DFT results

When O vacancy with added H near the amorphous HfO2/amorphous Al2O3 interface (within non-crystalline Al2O3, 5.0 Å from interface no. 1) is calculated with HSE (remark: one site in one model; the defect moves or rebonds away from this site; an unsure charge correction; a lower structure may be missing; the passivant doesn't stay bonded at the defect; not checked against measurements), the binding energy Eb referenced to an isolated H atom, positive for a bound state, with the defect charge unchanged at +2 is -0.72 eV.
We ran HSE on the H-decorated •Ge≡Ge_3 center in the near-interface region of a SiO2/Ge(001) stack (depth in Ge = 1.0 Å, relative to interface 2) (remark: one site in one model; a lower structure may be missing; not checked against measurements) and found that its binding energy Eb referenced to an isolated H atom, positive for a bound state, with the defect charge unchanged at 0 is 3.09 eV, its E_bind (isolated H atom reference, EF = E_VBM(Ge), > 0 if bound) is 3.02 eV, its dissociation energy to release a free H atom with the Fermi level at midgap of Ge (positive if bound) is 2.69 eV and its binding energy referenced to a single H atom in vacuum (n-type limit with EF at the Ge CBM, positive for exothermic binding) is 2.36 eV.
When an O vacancy with added H near the interface of amorphous Al2O3 on β-Ga2O3(-201) (5.0 Å into the amorphous Al2O3 from interface 1) is calculated with HISS (remark: one site in one model; not checked against measurements), the binding energy Eb referenced to an isolated H atom, positive for a bound state, with the defect charge unchanged at +1 is 3.86 eV and the binding energy (positive if bound) relative to a free H atom (Fermi level at the CBM of β-Ga2O3) is 3.33 eV.
When a V_S–H complex near the a-Al2O3/1L-MoS2 interface (1.5 Å from interface 1 in monolayer MoS2) is calculated with HISS (remark: one site in one model; a broken-symmetry spin state; not checked against measurements), the binding energy Eb referenced to an isolated H atom, positive for a bound state, with the defect charge unchanged at -1 is 2.79 eV.
We ran r²SCAN on F on N's site with added H near the interface of Al2O3 on GaN(0001) (4.7 Å from the Al2O3/Ga-face GaN(0001) interface (interface 1), on the GaN side) (remark: one site in one model; its depth differs with its charge; not checked against measurements) and found that its binding energy Eb referenced to an isolated H atom, positive for a bound state, with the defect charge unchanged at +2 is 0.16 eV and its energy released on binding a free H atom when EF lies at the top of the GaN valence band is 2.13 eV.
When an O vacancy with added H near the interface of amorphous HfO2 on amorphous SiO2 (1.5 Å into the amorphous SiO2 from interface 1) is calculated with r²SCAN (remark: one site in one model; the passivant doesn't stay bonded at the defect; its depth differs with its charge; not checked against measurements), the E_bind of H (isolated-atom reference, positive = stable against loss of the atom), EF at the amorphous HfO2 VBM is 3.92 eV.
We ran HSE on an O vacancy with added H near the interface of amorphous ZrO2 on amorphous Al2O3 (0.1 Å into the amorphous Al2O3 from interface 1) (remark: one site in one model; includes a wider rearrangement of the stack; a lower structure may be missing; the passivant doesn't stay bonded at the defect; its depth differs with its charge; not checked against measurements) and found that its E_bind of H (isolated-atom reference, positive = stable against loss of the atom), EF at the amorphous ZrO2 VBM is 5.62 eV and its Eb(H) at EF = midgap of a-ZrO2 (vs. free H atom, Eb > 0 means bound) is 3.09 eV.
We ran HISS on Sn on Ga's site with added H near the interface of amorphous HfO2 on amorphous InGaZnO4 (1.2 Å into the amorphous InGaZnO4 from interface 1) (remark: one site in one model; includes a wider rearrangement of the stack; not checked against measurements) and found that its binding energy Eb referenced to an isolated H atom, positive for a bound state, with the defect charge unchanged at 0 is 4.09 eV.
When O vacancy with added H near the amorphous La2O3/amorphous SiO2 interface (within non-crystalline La2O3, 2.4 Å from interface no. 1) is calculated with HSE (remark: one site in one model; includes a wider rearrangement of the stack; not checked against measurements), the binding energy Eb referenced to an isolated H atom, positive for a bound state, with the defect charge unchanged at -1 is 3.29 eV.
We ran HISS on a C dangling bond (backed by three Si) with added H near the interface of SiO2 on the polar faces of 4H-SiC (model 4) (0.9 Å into the 4H-SiC from interface 2, the C face, (000-1), of 4H-SiC against SiO2) (remark: one site in one model; a lower structure may be missing; the same calculation in HSE06 missed its lab check) and found that its binding energy Eb referenced to an isolated H atom, positive for a bound state, with the defect charge unchanged at 0 is 4.47 eV, its binding energy relative to an isolated H atom (positive if bound) with the Fermi level at the 4H-SiC valence band maximum is 4.47 eV, its H binding energy Eb (free-atom reference, positive if bound, EF at 4H-SiC midgap) is 4.47 eV and its H binding energy Eb (free-atom reference, positive if bound, EF at the 4H-SiC CBM) is 2.76 eV.
We ran HSE on Mg on Ga's site with added H near the interface of Al2O3 on Al0.25Ga0.75N(0001) (3.5 Å into the Al0.25Ga0.75N from interface 1, the Ga face, (0001), of Al0.25Ga0.75N against Al2O3) (remark: one site in one model; its depth differs with its charge; not checked against measurements) and found that its binding energy Eb referenced to an isolated H atom, positive for a bound state, with the defect charge unchanged at 0 is 3.90 eV, its energy released on binding a free H atom when EF lies at the top of the Al0.25Ga0.75N valence band is 3.65 eV, its H binding energy Eb (free-atom reference, positive if bound, EF at Al0.25Ga0.75N midgap) is 2.60 eV and its binding energy with respect to free atomic hydrogen for a Fermi level at the Al0.25Ga0.75N conduction-band edge (positive means favourable) is 0.74 eV.
When V_O + H near the interface of o-Hf0.5Zr0.5O2(100) on amorphous SiO2 (at a depth of 3.0 Å in orthorhombic Hf0.5Zr0.5O2, measured from interface 1) is calculated with r²SCAN (remark: one site in one model; a nearby site is lower; a lower state of another sort isn't counted; the passivant doesn't stay bonded at the defect; its depth differs with its charge; not checked against measurements), the binding energy (positive if bound) relative to a free H atom (Fermi level at the VBM of orthorhombic Hf0.5Zr0.5O2) is 4.63 eV.
When an Si₂=N• dangling bond with added H near the polar-face Si3N4/GaN interface (GaN(0001)/a-Si3N4, Ga face, interface 1, distance 5.4 Å into a-Si3N4) is calculated with r²SCAN (remark: one site in one model; a lower structure may be missing; not checked against measurements), the H binding energy Eb (free-atom reference, positive if bound, EF at GaN midgap) is 4.64 eV and the binding energy with respect to free atomic hydrogen for a Fermi level at the GaN conduction-band edge (positive means favourable) is 3.63 eV.
We ran HSE on the H-decorated V_O near the interface of SiO2 on Si0.75Ge0.25(110) strained to match Si (within non-crystalline SiO2, 0.3 Å from interface no. 1) (remark: one site in one model; includes a wider rearrangement of the stack; not checked against measurements) and found that its binding energy Eb referenced to an isolated H atom, positive for a bound state, with the defect charge unchanged at -1 is 3.29 eV.
When an N dangling bond (backed by two Si) with added H near the interface of Si3N4 on the polar faces of Al0.25Ga0.75N (3.3 Å into the amorphous Si3N4 from interface 1, the metal face, (0001), of Al0.25Ga0.75N against Si3N4) is calculated with r²SCAN (remark: one site in one model; the defect moves or rebonds away from this site; a lower structure may be missing; not checked against measurements), the H binding energy Eb (free-atom reference, positive if bound, EF at Al0.25Ga0.75N midgap) is 3.71 eV and the binding energy with respect to free atomic hydrogen for a Fermi level at the Al0.25Ga0.75N conduction-band edge (positive means favourable) is 2.26 eV.
When a Si vacancy with added H near the interface of pseudomorphic Si0.75Ge0.25 on Si(001) (at a depth of 3.4 Å in the Si0.75Ge0.25 from interface 1) is calculated with HISS (remark: one site in one model; not checked against measurements), the binding energy Eb referenced to an isolated H atom, positive for a bound state, with the defect charge unchanged at +1 is 3.22 eV, the binding energy Eb referenced to an isolated H atom, positive for a bound state, with the defect charge unchanged at -2 is 2.35 eV, the energy released on binding a free H atom when EF lies at the top of the Si0.75Ge0.25 valence band is 3.22 eV and the binding energy with respect to free atomic hydrogen for a Fermi level at the Si0.75Ge0.25 conduction-band edge (positive means favourable) is 2.56 eV.